First-principles data

Ga4PAs3 (space group R3m, No. 160), -4.5% uniaxial strain parallel to [0001] | PW91 | mean electron mass: 0.11 electron masses [experimental value: GaP0.25As0.75 (alloy, F-43m): electron mass = 0.15 m_e (5.7e+18 carriers per cm³, 300 K, n-type, reflectivity and Faraday rotation)]